Calculated properties

According to LDA, monoclinic TaNbO5 in Pm, no. 6 (+2% axial strain along [001] at fixed cross-section) has a maximum first-shell O–neighbour separation r_max of 2.274 Å.
According to r2SCAN, tetragonal KLaTiO4 in P4/nmm, no. 129 ((001)-plane biaxial strain: +1.6%, cell clamped out of plane) has a strain energy of 4.995 meV/atom and a mean in-plane stress (negative in compression) of 3.728 GPa.
According to GW (G0W0@PBE), galena (PbS) in Fm-3m, no. 225 has a calculated bandgap energy of 0.7 eV. In the lab, PbS (Fm-3m) shows a band gap of 0.41 eV (direct).
At the HSE06@PBE level, B3 BeS shows a calculated minimum direct energy gap of 6.824 eV.
At the PBEsol level, Cu3Pb in P-6m2 shows a volume of 17 A^3/atom.
According to rigid-ion Morse (force field), monoclinic ordered Sn0.5Si0.5O2 in P2_1/c, no. 14 (+2% axial strain along [100] at fixed cross-section) has a strain energy of 5.448 meV/atom and a uniaxial stress σ (positive in tension) of 8.496 GPa.
At the PBE level, Pb2HfZrO6 in P4/mmm (remark: doubtful) shows an effective mass of electrons of 0.26 m_0.
At the CHGNet 0.3.0 (machine-learned potential) level, Hf4AlSiC2 in Pm (at 20 GPa) shows a volume of 14 A^3/atom.
According to PET-OMat-S (machine-learned potential), rhombohedral Co2NiCu in R3m, no. 160 has a volume of 11 A^3/atom.
According to PBE, monoclinic ordered Mo0.25W0.75 in P2/m, no. 10 has an average DOS within approximately ±0.2 eV of the Fermi level of 0.485 states/eV per atom and an average band velocity magnitude at E_F of 7.273 10⁵ m/s.
At the RPBE level, rock-salt LiCl in Fm-3m, no. 225 (pressure: 4.5 GPa) shows a hole conductivity effective mass (directional harmonic mean) of 1.241 m_0.
According to PBE0@PBE, a sheet of Sb2Te3 has a calculated bandgap energy of 1.8 eV.
According to PBEsol, tetragonal RuCuAl4 in P4/mmm, no. 123 has an average DOS within approximately ±0.2 eV of the Fermi level of 0.359 states/eV per atom.
According to revTPSS, trigonal Al4B2N3P3 in P3m1, no. 156 (remark: doubtful: it includes the strain energy of another functional's geometry) has a formation energy per atom of -0.4 eV per atom.
At the HSE06 level, Sr3AsBi in Pm-3m shows a calculated minimum direct energy gap of 0.207 eV.
According to PBE+D4, tetragonal AuBr in P4_2/ncm, no. 138 has a wavenumber of the lowest-lying optical phonon at the Brillouin zone centre (negative if imaginary) of 20.92 cm^-1.